First-principles data

Crystal & System & Method & Result \\
\hline
B1-phase AlN with Sr occupying 8.33% and Hf occupying 8.33% of cation sites & zero external stress, random alloy modelled by one Al40Sr4Hf4N48 SQS & r2SCAN+rVV10 & effective CN of Al 5.3; average length of bonds to Al 2.033 Å; effective CN of Hf 5.7; average length of bonds to Hf 2.156 Å; effective CN of Sr 5.9; average length of bonds to Sr 2.368 Å \\
planar-constrained hexagonal h-AlN with 16.7% of the cations replaced by Ca and 16.7% by Ti & ε_xx = ε_yy = -1% referred to the wurtzite phase's (0001) plane, one SQS realization, Al32Ca8Ti8N48 & r2SCAN+rVV10 & effective CN of Al 3.4; average length of bonds to Al 1.830 Å; effective CN of Ca 4.5; average length of bonds to Ca 2.181 Å; effective CN of Ti 3.7; average length of bonds to Ti 1.892 Å \\
zinc blende Al0.75Sc0.25N co-doped with 2.08% Mg and 2.08% Hf on the cation sites & zero external stress, random alloy modelled by one Al34Sc12HfMgN48 SQS & r2SCAN+rVV10 & effective CN of Al 4.0; average length of bonds to Al 1.908 Å; effective CN of Sc 4.0; average length of bonds to Sc 2.067 Å; effective CN of Mg 4.0; average length of bonds to Mg 2.052 Å \\
antipolar ZrO2 (orthorhombic, Pbca, No. 61) with site occupancies of 3.12% Al (cation) and 1.56% H (anion) & zero external stress, random alloy modelled by one Zr31AlO63H SQS & r2SCAN+rVV10 & effective CN of Al 5.8; average length of bonds to Al 1.976 Å; effective CN of Zr 6.8; average length of bonds to Zr 2.146 Å; effective CN of H 3.0; average length of bonds to H 2.120 Å \\
layered hexagonal (held flat) AlN with Hf on 2.08% of the cation sites and C on 2.08% of the anion sites & stress-free, one quasi-random Al47HfCN47 cell & r2SCAN+rVV10 & effective CN of Al 4.7; average length of bonds to Al 1.948 Å; effective CN of Hf 4.9; average length of bonds to Hf 2.085 Å; effective CN of N 4.7; average length of bonds to N 1.950 Å \\
zinc blende AlN co-doped with 8.33% Li and 16.7% Hf on the cation sites & zero external stress, random alloy modelled by one Al36Hf8Li4N48 SQS & r2SCAN+rVV10 & effective CN of Al 3.9; average length of bonds to Al 1.897 Å; effective CN of Li 3.7; average length of bonds to Li 2.058 Å; effective CN of Hf 3.9; average length of bonds to Hf 2.035 Å \\